DFT results

[ωB97M-V//ωB97X-D3(BJ)] gaseous GaF2Br, name: bromodifluorogallium: IP_vert = 11.84 eV
[ωB97M-V//ωB97X-D3(BJ)] gaseous InMe2Cl, name: chlorodimethylindium (remark: not checked against measurements): IP_vert = 9.80 eV, adiabatic ionization energy (AIE) = 8.96 eV, adiabatic electron affinity (AEA) = 0.82 eV, vertical detachment energy of the anion = 1.74 eV
[ωB97M-V//ωB97X-D3(BJ)] gaseous SeI2, name: selenium diiodide (remark: not checked against measurements): IP_vert = 8.57 eV, adiabatic ionization energy (AIE) = 8.57 eV, adiabatic electron affinity (AEA) = 2.44 eV
[PBE0-D3(BJ)//ωB97X-D3(BJ)] gaseous MgEt(NH2), name: amido(ethyl)magnesium (remark: not checked against measurements): IP_vert = 8.23 eV, adiabatic ionization energy (AIE) = 7.94 eV, adiabatic electron affinity (AEA) = 0.25 eV, vertical detachment energy of the anion = 0.71 eV
[ωB97M-V//ωB97X-D3(BJ)] gaseous tBuOH, name: tert-butanol: IP_vert = 10.18 eV, adiabatic ionization energy (AIE) = 9.60 eV
[PBE0-D3(BJ)//ωB97X-D3(BJ)] gaseous TMCTS, name: 2,4,6,8-tetramethylcyclotetrasiloxane: IP_vert = 9.56 eV, adiabatic ionization energy (AIE) = 9.20 eV
[r2SCAN-D4//ωB97X-D3(BJ)] gaseous COBr, name: bromooxocarbon (remark: not checked against measurements): IP_vert = 10.36 eV, E(neutral) − E(anion) with both at the neutral equilibrium geometry = 2.05 eV, adiabatic electron affinity EA_ad (anion fragments into a weakly bound complex) = 3.16 eV, negative-ion vertical detachment energy (ion made up of loosely held fragments) = 3.46 eV
[ωB97M-V//ωB97X-D3(BJ)] gaseous PH2, name: phosphorus dihydride (remark: not checked against measurements): IP_vert = 9.68 eV, adiabatic ionization energy (AIE) = 9.68 eV, E(neutral) − E(anion) with both at the neutral equilibrium geometry = 1.21 eV, adiabatic electron affinity (AEA) = 1.23 eV, vertical detachment energy of the anion = 1.22 eV
[PBE0-D3(BJ)//ωB97X-D3(BJ)] gaseous TiOCl2, name: dichlorooxotitanium (remark: not checked against measurements): IP_vert = 11.41 eV, adiabatic ionization energy (AIE) = 10.96 eV, E(neutral) − E(anion) with both at the neutral equilibrium geometry = 2.25 eV, adiabatic electron affinity (AEA) = 2.52 eV, vertical detachment energy of the anion = 2.84 eV
[B2GP-PLYP-D3(BJ)//ωB97X-D3(BJ)] gaseous MoO2(OEt), name: ethoxodioxomolybdenum (remark: not checked against measurements): IP_vert = 8.45 eV, adiabatic ionization energy (AIE) = 8.19 eV, E(neutral) − E(anion) with both at the neutral equilibrium geometry = 1.45 eV, adiabatic electron affinity (AEA) = 1.71 eV, vertical detachment energy of the anion = 1.78 eV
[PBE0-D3(BJ)//ωB97X-D3(BJ)] gaseous As(SiH3)2, name: bis(silyl)arsenic (remark: not checked against measurements): IP_vert = 8.82 eV, ionization energy (adiabatic, cation rearranged) = 7.93 eV, E(neutral) − E(anion) with both at the neutral equilibrium geometry = 1.89 eV, adiabatic electron affinity (AEA) = 2.14 eV, vertical detachment energy of the anion = 2.31 eV
[r2SCAN-D4//ωB97X-D3(BJ)] gaseous LaBr, name: lanthanum monobromide (remark: a ground state's spin is unsure; not a one-electron transition, so may not be a spectrum's first strong band): IP_vert = 5.73 eV